1. manganosite (MnO): r2SCAN T_N 138 K, molecular-field ordering temperature 211 K, Weiss constant θ -582 K [lab value: Néel temperature = 122 K (susceptibility maximum), Curie-Weiss temperature = -610 K (fcc)]
2. InMo6Se8 Chevrel phase: r2SCAN centroid of the occupied Se 4p PDOS (E_F = 0) -3.26 eV
3. Zr5C3As2 in R-3m: r2SCAN centroid of the occupied As 4p PDOS (E_F = 0) -2.94 eV
4. Ac2MgTiS6 in C2/m: r2SCAN shifted to the HSE06 gap long-wavelength index of refraction 2.78, optical permittivity ε_opt 7.70, refractive index at 589 nm 3.46, long-wavelength birefringence 0.039, 589 nm birefringence 0.342, photon energy at which the direct absorption coefficient reaches 1 μm⁻¹ 1.96 eV
5. C4H8Br2CdN8 in P2_1/c: r2SCAN+rVV10 C44 14.1 GPa, C55 14.0 GPa, C66 6.4 GPa, C15 -6.6 GPa, C25 -3.4 GPa, C35 -17.8 GPa
6. Mg6PtZn5 in P2/m: r2SCAN C_abs/V of a small sphere in water (400–700 nm) 9.1 μm²/μm³, C_abs/V of a small sphere in water (700–1350 nm) 1.6 μm²/μm³
7. LuBiCd2O6 in R-3: r2SCAN ΔE_hull 14 meV/atom, cohesive energy (E_coh) 4.39 eV/atom, ρ 8.59 g/cm^3, E_form (SOC) -1.758 eV/atom
8. Sm3NbO4S3 in Pna2_1: r2SCAN Nb–O nearest-neighbor distance 1.90 angstrom, Sm–O nearest-neighbor distance 2.30 angstrom, Nb–S nearest-neighbor distance 2.61 angstrom, Sm–S nearest-neighbor distance 2.79 angstrom
9. BiZrCl2 in P-1: r2SCAN+rVV10 calculated minimum direct energy gap 0.62 eV, calculated energy gap including spin-orbit interaction 0.49 eV
10. CaNi2(AsO4)2 in R-3: r2SCAN+U net spin moment 0.00 μB/atom
11. Sr(AsF6)2 in I-42d: r2SCAN C11 12.0 GPa, C12 7.7 GPa, C13 2.9 GPa, C33 11.5 GPa, C44 1.5 GPa, C66 0.6 GPa
12. Ba2MgNpO6 in Fm-3m: r2SCAN+U Np–O nearest-neighbor distance 2.07 angstrom, Mg–O nearest-neighbor distance 2.11 angstrom, Ba–O nearest-neighbor distance 2.95 angstrom
13. C6H10CoO6 in C2/c: r2SCAN+U+rVV10 ΔE_hull 171 meV/atom, ρ 1.98 g/cm^3
14. Ta5Tc3 in P4/mmm: r2SCAN 5d-projected electron count per Ta site in the occupied bands 3.9, centroid of the occupied Ta 5d PDOS (E_F = 0) -2.68 eV, 4d-projected electron count per Tc site in the occupied bands 6.2, centroid of the occupied Tc 4d PDOS (E_F = 0) -2.78 eV
15. ScZrCo4 in F-43m: r2SCAN C_abs/V of a small sphere in water (400–700 nm) 12 μm²/μm³, C_abs/V of a small sphere in water (700–1350 nm) 3.6 μm²/μm³
16. Ag3ScF6 in P6322: r2SCAN main component V_zz of the EFG tensor at Sc -1.76 ×10²¹ V/m², electric field gradient asymmetry η at the scandium nucleus 0.00, Sc NQCC (absolute value) 9.37 MHz, highest Sc NQR frequency 2.01 MHz, main component V_zz of the EFG tensor at F 3.44 ×10²¹ V/m², electric field gradient asymmetry η at the fluorine nucleus 0.81